TaSr₂Na₃O₆ (space group Fddd), point defect Hᵢ by the study of a defect in DD-RSH-CAM (on r2SCAN's structures) → DD-RSH-CAM donor level of H_i below the conduction band minimum 1.98 eV, E_A − E_VBM of the defect (DD-RSH-CAM) 5.23 eV, deepest defect level from the nearest band edge (DD-RSH-CAM) 1.98 eV
Zn₈Ge₃SiO₁₆ (space group P4̄m2), point defect Hᵢ by the study of a defect in DD-RSH-CAM (with r2SCAN's lattice and size correction) → DD-RSH-CAM donor level of H_i below the conduction band minimum 0.13 eV, E_A − E_VBM of the defect (DD-RSH-CAM) 5.15 eV, deepest defect level from the nearest band edge (DD-RSH-CAM) 0.13 eV, DD-RSH-CAM defect formation energy of the +1 hydrogen interstitial at the valence band edge (relative to gaseous H₂) -2.85 eV
CdLi₂As₄O₁₂ (space group R3̄), point defect Hᵢ by the study of a defect in DD-RSH-CAM (with r2SCAN+rVV10's lattice and size correction) → DD-RSH-CAM donor level of H_i below the conduction band minimum 1.19 eV, E_A − E_VBM of the defect (DD-RSH-CAM) 5.89 eV, deepest defect level from the nearest band edge (DD-RSH-CAM) 1.19 eV, DD-RSH-CAM defect formation energy of the +1 hydrogen interstitial at the valence band edge (relative to gaseous H₂) -3.91 eV
wurtz-stannite CdLi₂GeO₄, point defect Hᵢ by the study of a defect in DD-RSH-CAM (with r2SCAN's lattice and size correction) → DD-RSH-CAM donor level of H_i below the conduction band minimum 0.44 eV, E_A − E_VBM of the defect (DD-RSH-CAM) 5.71 eV, deepest defect level from the nearest band edge (DD-RSH-CAM) 0.44 eV, DD-RSH-CAM defect formation energy of the +1 hydrogen interstitial at the valence band edge (relative to gaseous H₂) -3.49 eV
In₂BiO₂F₅ (space group Cmc2₁), point defect Hᵢ by the study of a defect in DD-RSH-CAM (with r2SCAN+rVV10's lattice and size correction) → DD-RSH-CAM donor level of H_i below the conduction band minimum 0.58 eV, E_A − E_VBM of the defect (DD-RSH-CAM) 4.58 eV, deepest defect level from the nearest band edge (DD-RSH-CAM) 0.58 eV, DD-RSH-CAM defect formation energy of the +1 hydrogen interstitial at the valence band edge (relative to gaseous H₂) -3.31 eV